Calculated properties

When a surface Hf atom (bonded to 3 O and 2 F, and to F of the adsorbate; 1.2 Å below the adsorbate-free surface's top heavy atom) beside reacted NF3 (split into NO (with O from the slab, with no bond to the surface) and 3 × F (on Hf)) on fluorinated (001)-oriented m-HfO2 slab with 7.6 bridge-bonded F atoms per nm² (coverage 0.95 per nm²) is calculated with PBEsol ΔSCF on r2SCAN+rVV10 geometries (remark: its lab check passed, but had no case like this; one of several forms of this termination; the surface is metastable, as it has a lower form; other products may be lower; less sure for a transition metal in a compound), the ΔBE(Hf 4f7/2) vs. the substrate peak is 0.97 eV.
We ran r2SCAN+rVV10 on the reaction O-Al(NMe2)2* + NH3 → O-Al(NH2)(NMe2)* + HNMe2 (co-reactant's ligand exchange; following O-H* + Al(NMe2)3 → O-Al(NMe2)2* + HNMe2; the grafted Al is bonded to one O and one OH of the surface) on low-cristobalite SiO2(101) carrying 4.9 single (Q³) SiOH groups per 100 Å² (1.63 nm² cell) (remark: includes a rearrangement of the surface) and found that its zero-point vibrational energy (ZPVE) correction to the adsorption energy prior to reaction is 0.15 eV.